Calculated properties

α-quartz SiO₂, germanium–carbon defect pair (Ge_Si–C_Si), charge 0, atom: C with 4 O at 1.39 to 1.41 Å, part of the defect by PBEsol ΔSCF on r²SCAN geometries (remark: such values missed their lab check) → C 1s XPS chemical shift vs. C on the Si site (q = 0) -0.17 eV